{"compound": "a-InGaZnO4 (low density, 5.53 g/cc)", "system": "O atom (bonded to 1 In, 1 Ga and 1 Zn; 2.57 Å from the defect) at an O vacancy holding two H (charge 0; as two H on metals; the missing O was bonded to 3 In and 1 Ga; nearest metals Ga at 1.9 Å, In at 2.3 Å, In at 2.4 Å, In at 2.8 Å and In at 3.6 Å)", "method": "HSE06 on r2SCAN geometries", "remark": "such values missed their lab check; a learned potential made the glass; includes a lasting rearrangement of the glass", "electric quadrupole coupling constant C_Q of the O-17 nucleus [MHz]": 5.08}